| compound | case | theory | remark | change in the anion's energy on relaxing from the neutral's geometry [eV] |
|---|---|---|---|---|
| gaseous CoCp(py) | name: (cyclopentadienyl)(pyridine)cobalt | ωB97M-V//ωB97X-D3(BJ) | spin-contaminated | -0.24 |